Calculated properties

With r²SCAN, we obtain for interstitial C in amorphous ZrO2 (mean over sites, Fermi level at the valence band's top, against graphite) (remark: the same calculation in HSE06 failed its lab check; a learned potential made the glass) a formation energy (charge -2) of 10.01 eV, a formation energy (charge -3) of 13.80 eV and a formation energy (charge -4) of 16.43 eV.
With r²SCAN, we obtain for H replacing O in glassy Zr16.67Si16.67O66.67 (mean of the individual site values, E_F at the valence band top, Δμ = 0 relative to the H2 and O2 molecules) (remark: the same calculation in HSE06 failed its lab check; a learned potential made the glass) a formation energy (charge +1) of 1.91 eV, a formation energy (charge 0) of 5.78 eV and a formation energy (charge -1) of 9.60 eV.
With r²SCAN, we obtain for S replacing O in glassy Ga40O60 (site-averaged, E_F at the VBM, relative to orthorhombic S8 and O2 molecules) (remark: the same calculation in HSE06 failed its lab check; a learned potential made the glass; only 1 of 6 sites gave a value) a formation energy (charge -1) of 6.67 eV.
With r²SCAN, we obtain for interstitial F in amorphous SiO2 (mean over sites, Fermi level at the valence band's top, against F2 molecules) (remark: the same calculation in HSE06 failed its lab check; a learned potential made the glass) a formation energy (charge 0) of -0.48 eV and a formation energy (charge -1) of 1.29 eV.
With r²SCAN, we obtain for Fe on Al's site in amorphous HfAl2O5 (mean over sites, Fermi level at the valence band's top, against bcc Fe and fcc Al) (remark: the same calculation in HSE06 failed its lab check; a learned potential made the glass) a formation energy (charge +1) of 3.72 eV, a formation energy (charge 0) of 4.44 eV, a formation energy (charge -1) of 7.44 eV and a formation energy (charge -2) of 11.69 eV.
Calculations on Mn replacing Si in glassy Hf18.18Si18.18O45.45N18.18 (E_F pinned at the VBM, reservoirs: δ-Mn and elemental Si, site-averaged) with r²SCAN (remark: the same calculation in HSE06 failed its lab check in oxides; a learned potential made the glass) yield a formation energy (charge +1) of 3.14 eV, a formation energy (charge 0) of 3.48 eV, a formation energy (charge -1) of 4.32 eV and a formation energy (charge -2) of 6.25 eV.
Calculations on N replacing O in glassy Hf33.33O66.67 (mean of the individual site values, E_F at the valence band top, Δμ = 0 relative to the N2 and O2 molecules) with HSE (remark: this method failed its lab check; a learned potential made the glass) yield a formation energy (charge +1) of 3.19 eV, a formation energy (charge 0) of 5.34 eV and a formation energy (charge -1) of 7.23 eV.
Calculations on a vacant O site in glassy Al25Si12.5O62.5 (averaged over sites, E_F = E_VBM, relative to O2 molecules) with r²SCAN (remark: the same calculation in HSE06 failed its lab check; a learned potential made the glass) yield a formation energy (charge +2) of 0.53 eV, a formation energy (charge +1) of 3.75 eV, a formation energy (charge 0) of 5.58 eV, a formation energy (charge -1) of 10.09 eV and a formation energy (charge -2) of 14.51 eV.